- Zn2GeSiAs4 in I-4: a fit to the RPA's screening (on r2SCAN's bands) inverse range of the screening 1.21 Å⁻¹
- Sr3Au2O6 (strontium gold oxide) in No. 47: a fit to the RPA's screening (on r2SCAN's bands) inverse range of the screening 1.38 Å⁻¹
- Mo2CF2 in No. 164: a fit to the RPA's screening (on r2SCAN's bands) inverse range of the screening 1.37 Å⁻¹
- CdAs2 in I4122: a fit to the RPA's screening (on r2SCAN's bands) inverse range of the screening 1.21 Å⁻¹